Calculated properties

* VW2S4 (No. 12): PET-OMat-S (machine-learned potential) lowest optical phonon at the zone centre (negative if imaginary) 121.6 cm⁻¹
* Sc3AuIn2 (No. 123): GGA-PBEsol lowest optical phonon at the zone centre (negative if imaginary) 61.90 cm⁻¹